{"formula": "Mg1 S2 Sr1", "sg": "P4/mmm", "xc": "PBEsol", "theoretical minimum vertical band gap [eV]": 1.611}
{"formula": "Lu2GaScO6", "sg": "P-6m2", "case": "+1.5% uniaxial strain along [1-100]", "xc": "vdW-DF2", "theoretical minimum vertical band gap [eV]": 2.930}
{"formula": "1:2 ordered perovskite barium magnesium niobate", "xc": "WC", "theoretical minimum vertical band gap [eV]": 3.035}
{"formula": "Ga5 In1 N6", "sg": "P3m1", "case": "biaxial ε_∥ = -1%, (0001) plane", "xc": "r2SCAN", "theoretical minimum vertical band gap [eV]": 1.157}